First-principles data

When the (11-20) surface of Ta2WMoC4 (P3m1) (5.9 Å film) is calculated with SG4, the mean density of states in a window of roughly ±0.2 eV centred on E_F is 0.653 states/eV per atom.